Computed values

| formula | system | theory | remark | log10 of the reaction rate per bond in 1/s from the Eyring equation at 80 °C with 1 M etchant |
|---|---|---|---|---|
| aqueous In-P scission with OH⁻ as the etching species (In(OH)2(H2O)-PH2 cluster for InP) | microsolvated by 2 additional H2O, c(etchant) = 1 mol/L, bond hydrolysis | DLPNO-CCSD(T)/CBS//B3LYP-D4 plus ωB97M-V/SMD solvation | this method missed its lab check; the change with temperature is unreliable; the metal has fewer neighbors than in many solids, so may react far more easily than its film; the metal may hold too few waters; ωB97M-V's barriers on metals are below measured ones | -3.1 |
| aqueous Si–N bond breaking in Si(NHSiH3)2(OH)–NHSiH3 (model cluster for silicon nitride) by the HO2⁻ ion without breaking its O–O bond | 3 additional explicit water molecules, 1 M etchant, associative mechanism | r2SCAN-D4/SMD//B3LYP-D4 | this method missed its lab check; the change with temperature is unreliable; ωB97M-V's Si-N barriers are far below those from measured etch rates | 5.7 |